Calculated properties

crystal; symmetry; theory; Reuss-averaged bulk modulus at 300 K (PBEsol) [GPa]
Zr₂SnC MAX phase; -; PBEsol, Reuss's bound at 300 K; 135
Tm₂AgIn; P4/mmm, no. 123; PBEsol, Reuss's bound at 300 K; 71
ZrTaN₂; P6₃/mmc, no. 194; PBEsol, Reuss's bound at 300 K; 301
CaPdH₂; P4/mmm, no. 123; PBEsol, Reuss's bound at 300 K; 68
PrOsIrB₂; Fdd2, no. 43; PBEsol, Reuss's bound at 300 K; 200
Zr₅AgSn₃; P6₃/mcm, no. 193; PBEsol, Reuss's bound at 300 K; 114.2
La3Th; Pm-3m; PBEsol, Reuss's bound at 300 K; 32.9
NiTi₂S₄; Fd-3m, no. 227; PBEsol, Reuss's bound at 300 K; 114.5